MACE-MPA-0 (machine-learned potential) gives SrGeP (No. 129) a mean atomic volume of 26.8 Å3/atom.

MACE-MPA-0 (machine-learned potential) gives CuZn3Te4 (No. 215) (+2% biaxial strain parallel to (110)) a strain energy of 4.986 meV/atom and a mean in-plane stress (negative in compression) of 1.364 GPa.